crystal, system, functional, remark, mean reaction energy between zero coverage and this coverage [eV]
"initially bare α-Al2O3(1-102), after replacing 4.1 O per nm² by S", "reaction O(surface) + H2S(g) → S(surface) + H2O(g), 1.22 nm² cell", RPA@PBEsol//r2SCAN+rVV10, not checked against measurements, 0.76
"initially bare W(110), after adsorbing 14.2 S per nm²", "reaction S(g) → S(surface), 0.85 nm² cell", rev-vdW-DF2//r2SCAN+rVV10, "r2SCAN+rVV10 missed its lab check; a rebuilt layer, which a real surface needn't reach", -5.00